Compound & Space group & System & Theory & Remark & Result \\
\hline
ordered SnS0.5Se1.5 & P2_1/m, No. 11 & - & rev-vdW-DF2 & - & harmonic average of the effective mass of holes over crystal directions 0.726 m0 \\
Ag3CuLi4S4 & I-42m, No. 121 & - & r²SCAN & - & harmonic average of the effective mass of holes over crystal directions 0.288 m0; arithmetic mean of the Voigt and Reuss shear moduli 20.64 GPa; VRH-averaged elastic modulus E 55.57 GPa; ω_max(Γ) of the simulation cell 385.5 cm^-1; E_mix (ref. LiCuS and LiAgS, both P42/mmc) 2.37 meV atom⁻¹ \\
Cs2BrCl & P4/mmm & - & revPBE & - & harmonic average of the effective mass of holes over crystal directions 1.072 m0 \\
Al6SbAs4P & Cm & - & RPBE & - & harmonic average of the effective mass of holes over crystal directions 0.268 m0 \\
BiPdRb2As & Amm2, No. 38 & - & GGA-PBE & - & harmonic average of the effective mass of holes over crystal directions 0.736 m0 \\
SnZnO3 & C2/m, No. 12 & - & GGA-PBE & doubtful & harmonic average of the effective mass of holes over crystal directions 2.911 m0 \\
ordered InSe0.5S0.5 & P3m1, No. 156 & sheet, 3-layer & DFT-LDA & - & harmonic average of the effective mass of holes over crystal directions 1.713 m0 \\
W2InCuO8 & C2/c, No. 15 & - & r²SCAN & - & harmonic average of the effective mass of holes over crystal directions 1.968 m0 \\